Within HSE12+SOC, tetragonal In4CuAu (P4/mmm) is found to have a theoretical energy gap of 0.00 eV. Within PET-MAD-S 1.6 (machine-learned potential), a (010) slab of monoclinic Tl5F3Br2 (C2/m) (4.3 Å film) is found to have a specific surface energy of 0.11 J/m². Within r2SCAN, monoclinic In3Sc6CdMg2 (C2/m) is found to have a compression modulus of 66 GPa. Within rev-vdW-DF2, monoclinic TiSe3 (titanium triselenide) (P2_1/m) is found to have a density of states within about 0.4 eV of the Fermi energy of 0.248 states/eV per atom. A neutral Pt-on-S antisite (site 2 of 4) in NbSnPt2S8 (C2/m) (24-atom cell) was studied in r²SCAN+rVV10, where its average outward breathing displacement of the defect's nearest neighbours equals -0.217 Å and its greatest distance moved by any host atom equals 1.240 Å. Within r2SCAN, rhombohedral ScBi3O6 (R-3) is found to have a hole eff. mass (directional harmonic avg.) of 1.258 m₀ and a median energy of optical transitions of 6.211 eV. A Sb atom occupying a Pb lattice site (SbPb) in cubic PbY3C (Pm-3m) (1 in 8) was studied in r2SCAN, where its density of states within about 0.4 eV of the Fermi energy equals 0.440 states/eV per atom. Within optPBE-vdW, a neutral Mn vacancy in MnSe2O5 (C2/c) (32-atom cell) is found to have a total spin moment per cell of 13 Bohr magnetons and a largest on-site spin moment of 4.448 Bohr magnetons. Within EAM (force field), hexagonal Pd3Pt3Mo (P6_3/m) is found to have a mean atomic volume of 15.2 Å3/atom. A (101) slab of MoSi2-type AlAu2 (12.4 Å film) was studied in r²SCAN+SOC, where its theoretical energy gap equals 0.00 eV. In the lab, bulk AlAu2 (phase not stated) shows a band gap of 0 eV (metallic, no gap). Ca3Ga4Al2 (C2/m) was studied in PBEsol, where its formation energy from the elements equals -0.46 eV atom⁻¹. Within MACE-MPA-0 (machine-learned potential), a neutral O interstitial defect (O_i) in monoclinic Zr8C3N2 (C2/m) (26-atom cell, from the pure elements) is found to have a formation enthalpy of -5.50 eV. The (010) surface of GaAlPSb (Cm) (6.1 Å film) was studied in HSE06, where its average nearest-neighbor distance equals 2.422 Å, its slab thickness between the outermost nuclei equals 4.822 Å and its shortest interatomic distance equals 2.303 Å. A nanosheet of monoclinic SnSe (tin selenide) (P2_1/m) (4 layers) was studied in r²SCAN+rVV10 (remark: doubtful: the cells may differ in a second way, such as a distortion that only some of them made, so their differences needn't come from the stated change), where its hole eff. mass (directional harmonic avg.) equals 0.153 m₀. Within HSE06, the (100) surface of Ag2HgGeSe4 (I-42m) (5.9 Å film) is found to have an EA of 4.32 eV. Within PBEsol, La2NiRuO6 (P21/c) is found to have a net magnetic moment μ of 0.40 Bohr magnetons per atom. Within r2SCAN, Ca3TaNb3N8 (R-3m) is found to have a formation energy from the elements of -1.33 eV atom⁻¹. Within r2SCAN, a (010) slab of monoclinic KAsF6 (potassium hexafluoroarsenate) (C2/m) (15.4 Å film) is found to have an EA of 3.41 eV. Within optPBE-vdW, a Ta atom occupying a Ti lattice site (TaTi) in tetragonal TiHf4C5 (I4/m) (1 in 4) is found to have a density of states within about 0.4 eV of the Fermi energy of 0.148 states/eV per atom. Within LDA, cubic Ru6Hf2C (Fm-3m) is found to have a density of states within about 0.4 eV of the Fermi energy of 1.044 states/eV per atom. The (110) surface of CaMoO4 (I41/amd) (10.4 Å film) was studied in r2SCAN, where its VBM depth below vacuum equals 7.97 eV. Bi2ScAlO6 (R3) was studied in HSE03 (remark: doubtful: it includes the strain energy of another functional's geometry), where its ΔH_mix relative to BiAlO3 (R3c) and BiScO3 (R3c) equals 12.28 meV atom⁻¹. Within RS-DDH, a P atom occupying an O lattice site (PO) (5-fold site) in orthorhombic BaO3 (Aea2) (4.17% P) is found to have a theoretical widest band gap in the vicinity of the Fermi level of 3.427 eV, a theoretical HOMO-LUMO energy gap ΔEHL of 3.427 eV, a total spin moment per cell of 1 Bohr magnetons and a largest on-site spin moment of 0.116 Bohr magnetons. A Ga atom occupying a Si lattice site (GaSi) (site 1 of 2) in hexagonal NiBa2Si3 (P-62m) (1 in 18) was studied in r2SCAN, where its unit cell dimension a equals 11.46 Å, its length of lattice vector c equals 3.897 Å, its mean distance between the dopant and its 4 nearest neighbours equals 2.531 Å and its change in cell volume per atom equals 0.561 %. Within r2SCAN, a neutral vacancy on the Sb sublattice (VSb) in tetragonal GaIn2AsSb2 (I-4m2) (30-atom cell) is found to have an average outward breathing displacement of the defect's nearest neighbours of -0.018 Å and a greatest distance moved by any host atom of 0.690 Å. monoclinic Zr6C2N3O (C2/m) was studied in r2SCAN, where its mean atomic volume equals 12.4 Å3/atom. Within rVV10, a sheet of GaSF (P3m1) (1 layer) (remark: doubtful) is found to have a VBM depth below vacuum of 7.13 eV. Within r2SCAN, Rb2WClI4Br (I4mm) (remark: doubtful: the cell and its end members may not have kept one structure) is found to have a ΔH_mix relative to Rb2WClBr5 (I4mm) and Rb2WClI5 (I4mm) of -7.533 meV atom⁻¹. Within r2SCAN, a Sn atom occupying a Sb lattice site (SnSb) in monoclinic Pd3Pt4Sb (C2/m) (1 in 4) (remark: doubtful: the k-mesh, or the interpolation on it, may be too coarse) is found to have a density of states within about 0.4 eV of the Fermi energy of 0.938 states/eV per atom. A Cu atom occupying a vanadium lattice site (Cu_V) in zircon-type lanthanum vanadate (1 in 6) was studied in vdW-DF-C09 (remark: doubtful: it includes the strain energy of another functional's geometry), where its energy of substitution equals 11.91 eV. cubic GaIrFeTi (F-43m) was studied in PBEsol (remark: without LO-TO splitting), where its top zone-centre optical mode equals 260 cm^-1. trigonal Zn3HgCd2Te6 (P31m) was studied in MACE-MPA-0 (machine-learned potential), where its formation energy from the elements equals -0.42 eV atom⁻¹.